Calculated properties

Crystal	Symmetry	Theory	Enthalpy of formation [eV/atom]	observed
Be2(BF4)F3	Imm2	r2SCAN	-3.3	-
hexagonal AgBaSb	P63/mmc	PBE	-0.8	-
tetragonal Hg2Hf2Sc	I4/mmm	r2SCAN	-0.3	-
cubic BeRuCoNb	F-43m	r2SCAN	-0.2	-
monoclinic CrCs2PS5	P21	r2SCAN+rVV10	-0.9	-
cubic CrO2H	P213	PBE	-1.5	Cr2O3(H2O) (phase not stated): formation enthalpy -358 kcal/mol, or -1.94 eV/atom (298 K)
CoFe2Se4	I-42m	r2SCAN+rVV10	-0.3	-
VO2	P21/c	r2SCAN	-2.6	formation enthalpy -342 kcal/mol for V2O4 (298 K)